DFT results

BaIn2 (Imma)
functional: r²SCAN
electronic density of states near the Fermi level (within about 0.4 eV): 0.255 states/eV per atom
VRH shear modulus G: 25.11 GPa
Hill Young's modulus EH: 60.64 GPa
ν (Hill average): 0.208
polycrystalline P-wave velocity: 3.305 km s⁻¹
shear sound speed (polycrystalline): 2.008 km s⁻¹